crystal  system  method  remark  segregation energy relative to a substitutional site in bulk Al3Sc (negative = favorable segregation) [eV]
P substituting for Al at the Σ5 (310)[001] symmetric tilt grain boundary in L12 Al3Sc  substituting for Al 0.4 Å from the boundary plane, one solute atom per 1.06 nm²  r2SCAN meta-GGA  not checked against measurements  -1.08